According to DFT-PBEsol, Mg replacing Zn in ZnTe (zinc telluride) (space group F-43m, no. 216) (neutral) has an onsite force constant Φ_ii of the magnesium atom along any direction of 5.6 eV/Å².